| Formula | Space group | System | Functional | Remark | Total net spin on indium atoms [electrons] | Total net spin on magnesium atoms [electrons] | Total net spin on oxygen atoms [electrons] | Total net spin on titanium atoms [electrons] |
|---|---|---|---|---|---|---|---|---|
| bixbyite indium oxide | Ia-3 | (Ti_In–Mg_In) defect complex, +1 charge state, spin-1/2, at In sites with 6 and 6 O neighbors at average distances of 2.18 and 2.19 Å respectively, near-C1 symmetry | DFT-HSE06 | a lower, rearranged state exists | -0.01 | 0.00 | 1.07 | -0.05 |